compound, case, theory, remark, "vertical transition level relative to the Si valence band maximum, q = +1 → 0 [eV]", relaxation energy after the vertical transition from charge +1 to 0 [eV], "total mass-weighted displacement, +1/0 [amu^½ Å]"
an O vacancy near the interface of Al2O3/SiO2 on Si(001), "2.2 Å into the amorphous SiO2 from interface 3, the second interface of SiO2 with Al2O3, at a site bonded to 1 Al + 1 Si", HSE06, one site in one model; one charge is only metastable; this method missed its lab check; includes rebonding, 0.77, 2.09, 8.0